Calculated properties

Formula  Space group  Case  Functional  Remark  Result
bulk SiGe (F-43m) in which 3.12% of the germanium sites are occupied by cadmium (impurity density 7.3×10²⁰ cm⁻³)  -  chemically ordered alloy, periodic neutral impurities, r2SCAN lattice of the undoped host, spin-orbit coupling neglected  HSE06 on r²SCAN geometries  not checked against measurements; its carriers are neither clearly free nor bound; the valence band edge is ill-defined  doping-induced valence-band-edge shift ΔEv for the lowest split component (minority spin) -0.458 eV; minority-spin spectral weight of the lowest level of the split valence band edge 39 %; doping-induced shift of the second-lowest level of the split valence band edge (minority spin) 0.578 eV; spectral weight of the second-lowest VBM-derived level (minority spin) 59 %
elementary step SiH₃Cl* → SiH₃* + Cl* on the Co/Si-terminated CoSi(100) surface precovered by 3.2 Me-amd nm⁻²  -  1.56 nm² cell, Me-amd: N,N'-dimethylacetamidinate  optB88-vdW//rev-vdW-DF2  the same calculation in rev-vdW-DF2 missed its lab check on clean surfaces' barriers; the layer has a lower arrangement that the search missed; the clean surface's cell may differ in width  transition-state energy relative to that on the clean surface, both referenced to the gas phase 1.15 eV
a-Al₂O₃/a-SiO₂ stack  -  Si atom (bonded to 3 O at 1.61 to 1.64 Å and 1 Si at 2.44 Å; 1.4 Å from the defect's centre; 4.3 Å into the amorphous SiO2 from the interface) at an O vacancy (charge 0; 4.8 Å into the amorphous SiO2 from the interface) in a stack  HSE06 ΔSCF  atoms' shifts narrowly missed their lab check; one small model of the interface; the frozen core made Si's shifts 12% too large in test molecules  Si 2p binding energy shift relative to the average inside the defect-free amorphous SiO₂ -0.71 eV
ferroelectric o-phase (Pca21) Hf₀.₅Zr₀.₅O₂ (001) layer between two grounded W (110) contacts  -  8 cation planes thick, ordered alloy, bcc W strained to fit the film, abrupt single-domain model, polarization counted from cubic fluorite, with 1 O removed for each outermost cation at its top interface, at the bottom electrode  LDA on r²SCAN+rVV10 geometries  the same calculation in r2SCAN+rVV10 missed its lab check; includes any change in the interface's bonding  ΔφBn on switching P from pointing toward the electrode to pointing away from it -0.63 eV
In-Ga-Zn oxide (amorphous, 4:2:3 metal atomic ratio)  -  O atom (bonded to 2 In and 1 Ga; 3.72 Å from the defect) at an O vacancy holding one H (charge -1; as H on metal; the missing O was bonded to 3 In and 1 Zn; nearest metals In at 2.0 Å, In at 2.0 Å, Zn at 2.3 Å, In at 2.7 Å and Zn at 3.2 Å)  HSE06 on r²SCAN geometries  such values missed their lab check; a learned potential made the glass; it may ionize in a larger cell; metals trap two of the electrons, and in HSE06 such forms are almost never as stable as charge +1  ¹⁷O quadrupole coupling constant (C_Q) 5.37 MHz
bare Mo(110)  -  S atom (bonded to 2 O, and to Mo of the surface) of intact adsorbed SO2, coverage 0.89 per nm²  r²SCAN ΔSCF on r²SCAN+rVV10 geometries  not checked against measurements; at best metastable, as a reacted form is lower  shift in S 2p3/2 core ionisation energy (binding energy plus adsorbate-free surface work function) relative to sulfur attached to 2 O in SO₂ gas -5.86 eV; initial-state S 2p3/2 binding energy shift (vs. S bound to 2 O in gaseous SO₂, work function of the adsorbate-free surface added) -1.09 eV; final-state (FS) term of the S 2p3/2 CLS (ref. S bound to 2 O in SO₂ gas, adsorbate-free surface WF added) -4.77 eV
Pca2_1 ZrO₂ (001) slab in vacuum (6 cation layers)  -  P along c, 1×2 supercell, 2 × (OH⁻ on the P+ face, H⁺ on the P− face), 1 Al_Zr and 1 F_O per 53 Å² cell, dopants in the central layers  r²SCAN+rVV10  not checked against measurements  shortest Al–F distance 3.96 Å; mean change in the vectors of bonds distant from the dopant sites 0.14 Å
the aqueous conversion of [Sn(C6H4O7)(H2O)]²⁻ (distorted seesaw, singlet, ligand bound by 1 alcohol O and 2 carboxyl O) to [Sn(C6H5O7)(OH)]²⁻ (seesaw, singlet, ligand bound by 1 alcohol OH and 2 carboxyl O, protonated at coordinated alcohol O)  -  balanced by liquid water; ligand, in any protonation state: citrate  LC-ωPBE-D3(BJ)/SMD//B3LYP-D4 with no outer waters  not checked against measurements  ΔG°(25 °C) 23.1 kJ/mol
diffusion of the N vacancy along the Σ3 (111)[1-10] symmetric tilt grain boundary in rock-salt TiN  -  -  RPBE  not checked against measurements  segregation energy of the defect from the TiN lattice interior (negative = trapped at the boundary) -0.06 eV
ferroelectric o-phase (Pca21) HfO₂ (001) layer between two grounded Rh (110) contacts  -  8 cation planes thick, fcc Rh strained to fit the film, abrupt single-domain model, polarization counted from cubic fluorite, polarized from bottom to top, with one O moved from the film's outermost layer into the electrode at the bottom interface, one per 79 Å², neutral cell, planes counted from the interface that the polarization points away from  r²SCAN+rVV10  not checked against measurements  LDOS at EF (cation plane 7) 0.0056 per eV per cation; LDOS at EF (cation plane 8) 0.099 per eV per cation
Ir in place of one Al atom in the top plane of the Al/Ir-terminated IrAl(110) surface  -  -  rev-vdW-DF2  this method missed its lab check on pure metals  ΔE_sub (Ir from Ir(s), Al to Al(s)) 3.03 eV; segregation energy E_seg with respect to the same type of site at a depth of 4.4 Å (negative if this site is favoured) -0.98 eV
O vacancy close to the Si(001)/HfSiO₄ interface  -  interface 1: HfSiO₄/top Si(001) face, depth into amorphous HfSiO₄: 4.0 Å, site coordination: 2 Hf + 1 Si  r²SCAN  one site in one model; includes a wider rearrangement of the stack; a nearby site is lower; a lower state of another sort isn't counted; the defect moves or rebonds away from this site; not converged with the cell's size; a lower structure may be missing; the same calculation in HSE06 missed its lab check  +2/+1 trap level above the silicon valence band edge 0.28 eV
bare Al(111) substrate  -  ordered monolayer of the alkyne C20H38 (R-C≡CH → RCC* + ½ H2, R = octadecyl), grafting density 3.63 molecules/nm², 1 per simulation cell  optB88-vdW on rev-vdW-DF2 geometries  not checked against measurements; a thicker slab binds a little more weakly  ΔE_rxn per molecule (vs uncoated surface + gas, negative if favourable) -2.63 eV
beta-gallium(III) oxide  C2/m  oxygen vacancy complexed with a zinc atom occupying a gallium lattice site, global-minimum configuration found for each charge state  DD-r²SCAN  its two charges lie on unlike sites or axes; not checked against measurements  charge-state transition level (+1/−1) referenced to the VBM 3.86 eV; ∂(ε(+1/-1) − E_VBM)/∂P -14 meV/GPa; pressure coefficient of EC − ε(+1/-1) 58 meV/GPa
cubic yttria  Ia-3  nitrogen atom occupying an oxygen lattice site complexed with a calcium atom occupying an yttrium lattice site, charge +1, spin 1/2, on the Y site with 6 O at a mean 2.28 Å, about C1 symmetry, nucleus: N with 1 O at 1.39 Å, 1 Ca at 2.36 Å and 2 Y at 2.45 to 2.61 Å, part of the defect and with the most spin  HSE06  -  ¹⁴N A-tensor eigenvalue of smallest magnitude -10.1 MHz; intermediate-magnitude principal value of the ¹⁴N hyperfine tensor -13.2 MHz; principal ¹⁴N hyperfine coupling constant of largest magnitude 93.4 MHz; core-polarization correction to the ¹⁴N Fermi-contact hyperfine coupling -34.9 MHz
amorphous In-Zn oxide (In:Zn = 5:1)  -  In atom (with a share of the trapped electrons; neighbours O at 2.21, 2.26, 2.27 and 2.44 Å; nearest metal Zn at 2.73 Å; 2.05 Å from the defect) at an O vacancy (charge 0; the missing O was bonded to 2 In and 1 Zn; nearest metals Zn at 1.7 Å, In at 2.1 Å, In at 2.5 Å, Zn at 2.7 Å and In at 3.0 Å)  LAK on r²SCAN geometries  such values missed their lab check, which had only other elements; a learned potential made the glass; it may ionize in a larger cell  quadrupole coupling constant C_Q of ¹¹⁵In 232 MHz; asymmetry parameter of the nuclear quadrupole interaction 0.81